Crystal & Symmetry & System & Theory & Result \\
\hline
ScIn5S9 & P63cm & carriers: electrons & HSE06 & minimum direct CB1–CB2 splitting near the CBM (HSE06, up to 5 eV) 0.00 eV; HSE06 limited electron DOS mass 1.57 m_0 \\
WMoS$_8$ & No. 38 & - & vdW-DF-cx & net magnetic moment μ 0.0 μB per atom \\